Simulation summary

## SrLaCoFeO$_{6}$ in R3
DFT-r2SCAN results
ρ$_{calc}$: 6.44 g/cm³
signed distance to the hull of all other phases (positive above): 11 meV/atom
energy of cohesion: 5.63 eV atom⁻¹
density of states at the Fermi level: 0.08 per eV per atom

## La$_{6}$OsInPb in Immm
DFT-r2SCAN results
net magnetization: 0.00 μB/atom